First-principles data

Task: estimate the LDA result for Sc- and W-codoped o-HfO2 (Pca2₁), Sc at 12.5% and W at 6.25% of the cation sublattice (stress-free, one quasi-random Hf26Sc4W2O64 cell, uniform polarization reversal with the polar and spacer layers swapping roles) (remark: not checked against measurements).
Answer: ΔE between final and initial polarization states, E_final − E_initial, with dopants kept on their original sites -1.5 meV per formula unit and switched charge density along c divided by two (P_s) 55.2 μC cm⁻²

Task: estimate the r2SCAN+rVV10 result for La-substituted polar orthorhombic Hf0.75Zr0.25O2 with La on 12.5% of cation sites and 3.12% of the O sites vacant to compensate it (stress-free, one quasi-random Hf21Zr7La4O62 cell, uniform polarization reversal with the polar and spacer layers swapping roles) (remark: not checked against measurements).
Answer: ΔE between final and initial polarization states, E_final − E_initial, with dopants kept on their original sites 87.1 meV per formula unit and switched charge density along c divided by two (P_s) 40.7 μC cm⁻²

Q: What does r²SCAN give for Sr-substituted polar orthorhombic Hf0.5Zr0.5O2 with Sr on 3.12% of cation sites and 1.56% of the O sites vacant to compensate it ((001) film at +2% biaxial strain, one quasi-random Zr16Hf15SrO63 cell, uniform polarization reversal through the tetragonal structure) (remark: not checked against measurements; the tetragonal structure is no minimum here, so the path may pass by others)?
A: The ΔE between final and initial polarization states, E_final − E_initial, with dopants kept on their original sites is 20.7 meV per formula unit and the switched charge density along c divided by two (P_s) is 38.5 μC cm⁻².

Task: estimate the r²SCAN result for polar orthorhombic (space group No. 29) HfO2 with Ca on 3.12% of cation sites, compensating V_O on 1.56% and uncompensated V_O on 3.12% of O sites (stress-free, one quasi-random Hf31CaO61 cell, uniform polarization reversal through the tetragonal structure) (remark: not checked against measurements).
Answer: ΔE between final and initial polarization states, E_final − E_initial, with dopants kept on their original sites 27.4 meV per formula unit and switched charge density along c divided by two (P_s) 47.2 μC cm⁻²

Q: What does r²SCAN give for Pca2₁ ZrO2 with an uncompensated oxygen-vacancy concentration of 3.12% of the O sublattice ((001) film at -2% biaxial strain, Zr32O62 cell, uniform polarization reversal with the polar and spacer layers swapping roles) (remark: not checked against measurements; an electronic state is unsure)?
A: The ΔE between final and initial polarization states, E_final − E_initial, with dopants kept on their original sites is 9.7 meV per formula unit and the switched charge density along c divided by two (P_s) is 59.5 μC cm⁻².

Q: What does r2SCAN+rVV10 give for polar orthorhombic (Pca21) HfO2 with Gd on 6.25% of the cation sites and compensating vacancies on 1.56% of the O sites ((001) film at +2% biaxial strain, one quasi-random Hf30Gd2O63 cell, uniform polarization reversal with the polar and spacer layers swapping roles) (remark: not checked against measurements)?
A: The ΔE between final and initial polarization states, E_final − E_initial, with dopants kept on their original sites is 11.5 meV per formula unit and the switched charge density along c divided by two (P_s) is 41.4 μC cm⁻².

Q: What does r²SCAN give for polar orthorhombic (space group No. 29) Hf0.5Zr0.5O2 with La on 6.25% of cation sites, compensating V_O on 1.56% and uncompensated V_O on 1.56% of O sites (stress-free, one quasi-random Hf15Zr15La2O62 cell, uniform polarization reversal with oxygen crossing the cation planes, through Pbcm) (remark: not checked against measurements; an electronic state is unsure)?
A: The ΔE between final and initial polarization states, E_final − E_initial, with dopants kept on their original sites is 3.9 meV per formula unit.

Q: What does GGA-PBEsol give for Mg-substituted polar orthorhombic Hf0.75Zr0.25O2 with Mg on 3.12% of cation sites and 1.56% of the O sites vacant to compensate it (stress-free, one quasi-random Hf23Zr8MgO63 cell, uniform polarization reversal with the polar and spacer layers swapping roles) (remark: not checked against measurements)?
A: The ΔE between final and initial polarization states, E_final − E_initial, with dopants kept on their original sites is 19.5 meV per formula unit and the switched charge density along c divided by two (P_s) is 50.8 μC cm⁻².

Q: What does r²SCAN give for Y-substituted polar orthorhombic HfO2 with Y on 6.25% of cation sites and 1.56% of the O sites vacant to compensate it ((001) film at +1% biaxial strain, one quasi-random Hf30Y2O63 cell, uniform polarization reversal through the tetragonal structure) (remark: not checked against measurements; the tetragonal structure is no minimum here, so the path may pass by others)?
A: The ΔE between final and initial polarization states, E_final − E_initial, with dopants kept on their original sites is 16.6 meV per formula unit and the switched charge density along c divided by two (P_s) is 44.0 μC cm⁻².

Task: estimate the r²SCAN result for Ge- and Ti-codoped o-Hf0.5Zr0.5O2 (Pca2₁), Ge at 6.25% and Ti at 6.25% of the cation sublattice (stress-free, one quasi-random Hf14Zr14Ge2Ti2O64 cell, uniform polarization reversal with the polar and spacer layers swapping roles) (remark: not checked against measurements).
Answer: ΔE between final and initial polarization states, E_final − E_initial, with dopants kept on their original sites -3.6 meV per formula unit and switched charge density along c divided by two (P_s) 35.5 μC cm⁻²

Q: What does r2SCAN+rVV10 give for Mg-substituted polar orthorhombic HfO2 with Mg on 3.12% of cation sites and 1.56% of the O sites vacant to compensate it ((001) film at +2% biaxial strain, one quasi-random Hf31MgO63 cell, uniform polarization reversal with the polar and spacer layers swapping roles) (remark: not checked against measurements)?
A: The ΔE between final and initial polarization states, E_final − E_initial, with dopants kept on their original sites is 10.8 meV per formula unit and the switched charge density along c divided by two (P_s) is 44.1 μC cm⁻².

Q: What does r²SCAN give for polar orthorhombic (Pca21) Hf0.5Zr0.5O2 with Zn on 3.12% of the cation sites and compensating vacancies on 1.56% of the O sites ((111) film at +2% biaxial strain, one quasi-random Zr16Hf15ZnO63 cell, uniform polarization reversal with the polar and spacer layers swapping roles) (remark: not checked against measurements)?
A: The ΔE between final and initial polarization states, E_final − E_initial, with dopants kept on their original sites is 9.7 meV per formula unit and the switched charge density along c divided by two (P_s) is 42.1 μC cm⁻².

Task: estimate the LDA result for polar orthorhombic (Pca21) HfO2 with In on 6.25% of the cation sites and compensating vacancies on 1.56% of the O sites ((001) film at +2% biaxial strain, one quasi-random Hf30In2O63 cell, uniform polarization reversal through the tetragonal structure) (remark: not checked against measurements; the tetragonal structure is no minimum here, so the path may pass by others).
Answer: ΔE between final and initial polarization states, E_final − E_initial, with dopants kept on their original sites 0.9 meV per formula unit and switched charge density along c divided by two (P_s) 47.2 μC cm⁻²

Task: estimate the r²SCAN result for Pca2₁ HfO2 with an uncompensated oxygen-vacancy concentration of 3.12% of the O sublattice ((111) film at +2% biaxial strain, Hf32O62 cell, uniform polarization reversal through the tetragonal structure) (remark: not checked against measurements; the tetragonal structure is distorted).
Answer: ΔE between final and initial polarization states, E_final − E_initial, with dopants kept on their original sites 2.5 meV per formula unit and switched charge density along c divided by two (P_s) 47.6 μC cm⁻²

Task: estimate the GGA-PBEsol result for polar orthorhombic (Pca21) ZrO2 with Zn on 3.12% of the cation sites and compensating vacancies on 1.56% of the O sites ((001) film at +2% biaxial strain, one quasi-random Zr31ZnO63 cell, uniform polarization reversal through the tetragonal structure) (remark: not checked against measurements; the tetragonal structure is no minimum here, so the path may pass by others).
Answer: ΔE between final and initial polarization states, E_final − E_initial, with dopants kept on their original sites 6.5 meV per formula unit and switched charge density along c divided by two (P_s) 42.2 μC cm⁻²